initially bare Si(100), with buckled dimers (p(2×2)), after adding 10.2 Cl per nm², one impact of a neutral 15 eV Ar atom, incident along the normal, aimed at a point 0.1 Å from the highest Si atom, on a line that passes 1.85 Å from Cl 1.0 Å above the top and 0.10 Å from Si at the top, slab at 0 K, at the moment of the greatest force on the projectile | r2SCAN+rVV10 on r2SCAN geometries (remark: not checked against measurements; one trajectory, not a mean) | E$_{pot}$ − E$_{pot}$(slab at rest, projectile at ∞): 9.18 eV
OH/NH-terminated β-Si$_3$N$_4$(0001) (6.0 and 6.0 nm⁻², respectively), one impact of a neutral 50 eV Ar atom, incident along the normal, aimed at a point 0.1 Å from the highest Si atom, on a line that passes 0.96 Å from O 1.2 Å above the top and 1.84 Å from H 1.1 Å above the top, slab at 0 K, at the moment of the greatest force on the projectile | RPBE on r2SCAN geometries (remark: not checked against measurements; one trajectory, not a mean) | E$_{pot}$ − E$_{pot}$(slab at rest, projectile at ∞): 22.36 eV